- oxygen interstitial close to the amorphous HfO$_2$/amorphous In$_2$O$_3$ interface, 1.1 Å into the amorphous In2O3 from interface 2, bonded to 2 In + 1 O at charge +2, bonded to 1 Hf + 3 In at charge -2: DFT-HSE06 (remark: one site in one model; one charge is only metastable; the glass itself may hold the carrier; includes a wider rearrangement of the stack; the defect moves or rebonds away from this site; not converged with the cell's size; this method missed its lab check) transition level above valence band of amorphous In2O3 (0/-1) 2.39 eV, transition level below conduction band of amorphous In2O3 (0/-1) -0.35 eV, transition level above valence band of amorphous HfO2 (0/-1) 2.41 eV, transition level below conduction band of amorphous HfO2 (0/-1) 3.14 eV